Calculated properties

* Ca3SeO6 in #148: HSE06 hybrid DFT calculated band gap 5.13 eV
* RbNaZn2P2 in #164: HSE06 hybrid DFT calculated band gap 1.61 eV
* KIrS2 in #164: HSE12 calculated band gap 2.78 eV
* Mg2CdZn3Te6 in #156: HSE06 hybrid DFT calculated band gap 2.08 eV
* CsKLi2Te2 in #99: HSE06 hybrid DFT calculated band gap 2.92 eV
* BSiPN4 in #146, +4.5% biaxial strain in the (10-10) plane: optPBE-vdW calculated band gap 3.79 eV
* Zr2FePd in #123: HSE06 hybrid DFT calculated band gap 0.00 eV
* GeSi5 in Imm2, at 4 GPa: HSE06 hybrid DFT calculated band gap 1.06 eV
* Mg2Cd2SeTe3 in #42: mBJ calculated band gap 2.38 eV
* dinickel germanide in #194: optPBE-vdW calculated band gap 0.00 eV
* MoSnO4 in #198, +3% biaxial strain in the (001) plane, other dimensions held: DD-RSH-CAM calculated band gap 5.00 eV
* LiYPtSn in #216: HSE06 hybrid DFT calculated band gap 0.98 eV